{"formula": "(0001) face of wurtzite-structure ZnO after hydroxylation, carrying 5.6 OH bridges per nm²", "case": "surface O atom (bonded to Zn, and to C of the adsorbate; accepting an H bond from O; 0.7 Å above the adsorbate-free surface's top heavy atom) beside reacted HCOOH (split into OH (on Zn) and CHO (on O and Zn)), adsorbed at an areal density of 0.92/nm²", "xc": "r2SCAN+rVV10", "remark": "the slab has an unscreened polarization field; other products may be lower", "O–Zn bond length [Å]": 2.04, "substrate–adsorbate bond distance d(O–C) [Å]": 1.27, "length of the hydrogen bond accepted from oxygen, measured between H and the acceptor [Å]": 1.87}